{"compound": "3C-SiC (F-43m) with Sn on 1.56% of the C sites (7.6×10²⁰ cm⁻³)", "system": "periodic array of neutral dopants, at the undoped r2SCAN lattice, no spin-orbit coupling", "method": "TASK on r2SCAN geometries", "remark": "not checked against measurements", "shift of the lowest split CBM level upon doping [eV]": -0.201, "spectral weight carried by the lowest level arising from the conduction-band-edge splitting [%]": 32, "shift of the second-lowest split CBM level upon doping [eV]": 0.058, "unfolded spectral weight of the second-lowest component of the split conduction band minimum [%]": 65}